{"formula": "InGaZnO4", "sg": "No. 10", "case": "nearest-neighbor Zn_Ga–Zn_Ga pair, row-ordered Ga/Zn, charge state -1, S = 1/2, approximate Cs symmetry", "xc": "r²SCAN on HSE06 geometries", "N↑ − N↓ summed over all Ga atoms [electrons]": 0.00, "N↑ − N↓ summed over all In atoms [electrons]": 0.00, "N↑ − N↓ summed over all O atoms [electrons]": 0.94, "N↑ − N↓ summed over all Zn atoms [electrons]": 0.06}
{"formula": "wurtzite GaN", "sg": "No. 186", "case": "Mg_Ga center, 0 charge state, S = 1/2, symmetry close to C1", "xc": "DD-PBE0 on HSE06 geometries", "remark": "may not be the lowest state of this charge; the cell is far too small for this state", "N↑ − N↓ summed over all Ga atoms [electrons]": -0.06, "N↑ − N↓ summed over all Mg atoms [electrons]": 0.00, "N↑ − N↓ summed over all N atoms [electrons]": 1.06}
{"formula": "β-Ga2O3", "sg": "No. 12", "case": "nearest-neighbor N_O–N_O pair, charge state +1, S = 1/2, on two O sites coordinated by 3 and 3 Ga at average distances of 1.87 and 1.87 Å respectively, approximately C_2h symmetry", "xc": "DD-PBE0 on HSE06 geometries", "remark": "this charge is never the stable one", "N↑ − N↓ summed over all Ga atoms [electrons]": 0.09, "N↑ − N↓ summed over all N atoms [electrons]": 0.77, "N↑ − N↓ summed over all O atoms [electrons]": 0.14}